r2SCAN run on Ag1 Au1 Fe1 Pd1 (space group P4mm) finished: EFG V_zz (Au) = 4.50 ×10²¹ V/m², EFG asymmetry parameter η at the Au site = 0.00, unsigned quadrupole coupling constant (QCC) of Au = 59.6 MHz, maximum gold nuclear quadrupole resonance (NQR) frequency = 29.8 MHz
r2SCAN run on Ba4PtAg3 (space group Pmm2) finished: EFG V_zz (Pt) = -12.9 ×10²¹ V/m², EFG asymmetry parameter η at the Pt site = 0.67
r2SCAN run on Cu2 Pt1 Sc8 (space group C2/m) finished: EFG V_zz (Pt) = -7.88 ×10²¹ V/m², EFG asymmetry parameter η at the Pt site = 0.55
r2SCAN run on In6 Ir1 Sr2 (space group P-3m1) finished: EFG V_zz (Ir) = -7.53 ×10²¹ V/m², EFG asymmetry parameter η at the Ir site = 0.00